First-principles data

Within DFT-PBEsol, a substitutional iodine impurity at the selenium site (site 3 of 3) in Cu₂UBa₂Se₅ (space group #12) (1 in 15) is found to have a unit-cell edge length a of 13.95 Å, a unit-cell edge length b of 4.170 Å, a lattice constant c of 9.616 Å, a mean dopant-site bond length (CN = 2) of 2.694 Å and a ΔV/V (per-atom volumes) of 1.855 %. Ga8PAs7 (space group R3) was studied in DFT-PBEsol, where its unit-cell edge length a equals 9.742 Å and its lattice constant c equals 11.95 Å. A substitutional cadmium impurity at the manganese site in AlFe₂Mn (space group #139) (1 in 8) was studied in DFT-PBEsol, where its unit-cell edge length a equals 3.989 Å, its lattice constant c equals 5.636 Å, its mean dopant-site bond length (CN = 8) equals 2.528 Å and its ΔV/V (per-atom volumes) equals 2.345 %. Within DFT-PBEsol, a substitutional nickel impurity at the copper site (8-fold site) in Sn₄Cu₃MgCa₂ (space group #21) (1 in 9) is found to have a unit-cell edge length a of 6.131 Å, a unit-cell edge length b of 6.151 Å, a lattice constant c of 11.42 Å, a mean dopant-site bond length (CN = 8) of 2.854 Å and a ΔV/V (per-atom volumes) of -0.527 %. A substitutional indium impurity at the tin site in SnTiS₄ (space group #30) (1 in 4) was studied in DFT-r2SCAN, where its unit-cell edge length a equals 6.242 Å, its unit-cell edge length b equals 5.533 Å, its lattice constant c equals 7.190 Å, its mean dopant-site bond length (CN = 6) equals 2.591 Å and its ΔV/V (per-atom volumes) equals 0.077 %. Zn substituting for Ni in ScNi2Al3 (space group P63/mmc) (1 in 16) was studied in DFT-r2SCAN, where its unit-cell edge length a equals 4.050 Å, its lattice constant c equals 12.53 Å, its mean dopant-site bond length (CN = 7) equals 2.653 Å and its ΔV/V (per-atom volumes) equals 0.817 %. S substituting for As (site 4 of 7) in In8PAs7 (space group Cm) (1 in 21) was studied in DFT-r2SCAN, where its unit-cell edge length a equals 7.471 Å, its unit-cell edge length b equals 4.307 Å, its lattice constant c equals 28.19 Å, its mean dopant-site bond length (CN = 4) equals 2.662 Å and its ΔV/V (per-atom volumes) equals 0.418 %. Within DFT-r2SCAN, Ba2Sr2Sb2O (space group I4/mmm) is found to have a unit-cell edge length a of 5.089 Å and a lattice constant c of 18.01 Å. A substitutional carbon impurity at the nitrogen site (next to 1 Mo and 5 Nb) in MoNb₃N₄ (space group #38) (12.5% C) was studied in DFT-r2SCAN, where its unit-cell edge length a equals 2.944 Å, its unit-cell edge length b equals 5.715 Å, its lattice constant c equals 10.19 Å, its mean dopant-site bond length (CN = 6) equals 2.217 Å and its ΔV/V (per-atom volumes) equals 0.496 %. A substitutional iron impurity at the cobalt site (next to 12 Co) in Co₂Rh₂Ru (space group #156) (6.25% Fe) was studied in DFT-r2SCAN, where its unit-cell edge length a equals 2.657 Å, its lattice constant c equals 20.84 Å, its mean dopant-site bond length (CN = 12) equals 2.557 Å and its ΔV/V (per-atom volumes) equals 0.302 %. Within DFT-PBEsol, AgTlSn2Cl6 (space group P1) is found to have a unit-cell edge length a of 6.708 Å, a unit-cell edge length b of 7.368 Å and a lattice constant c of 7.504 Å. Rb substituting for Sr in SrV2O5 (space group P21/m) (1 in 4) was studied in DFT-r2SCAN, where its unit-cell edge length a equals 5.209 Å, its unit-cell edge length b equals 3.714 Å, its lattice constant c equals 11.16 Å, its mean dopant-site bond length (CN = 8) equals 2.796 Å and its ΔV/V (per-atom volumes) equals 1.575 %. BiPbO₂F (space group #11) was studied in DFT-HSE06, where its unit-cell edge length a equals 6.638 Å, its unit-cell edge length b equals 3.853 Å, its lattice constant c equals 7.793 Å, its density equals 8.419 g/cm^3, its mean NN distance equals 2.352 Å and its β (conventional cell) equals 112.4 deg. Within DFT-r2SCAN, Rh₂MoW (space group #25) is found to have a unit-cell edge length a of 2.738 Å, a unit-cell edge length b of 4.415 Å and a lattice constant c of 4.813 Å. I substituting for Te (site 1 of 3) in Ca6SeTe5 (space group C2/m) (1 in 20) was studied in DFT-r2SCAN, where its unit-cell edge length a equals 7.726 Å, its unit-cell edge length b equals 13.36 Å, its lattice constant c equals 7.725 Å, its mean dopant-site bond length (CN = 6) equals 3.316 Å and its ΔV/V (per-atom volumes) equals -0.166 %. As substituting for Ge (site 2 of 2) in SnGe2Si5 (space group Pmm2) (1 in 8) was studied in DFT-r2SCAN, where its unit-cell edge length a equals 3.976 Å, its unit-cell edge length b equals 3.992 Å, its lattice constant c equals 11.26 Å, its mean dopant-site bond length (CN = 4) equals 2.455 Å and its ΔV/V (per-atom volumes) equals -0.207 %.